At the revPBE level, thortveitite-type YPS shows a calculated band gap Eg of 5.09 eV.
According to HSE06@PBE, trigonal SrCd2As2 in P-3m1 (-2.4% biaxial strain parallel to (0001)) has a calculated band gap Eg of 0.95 eV.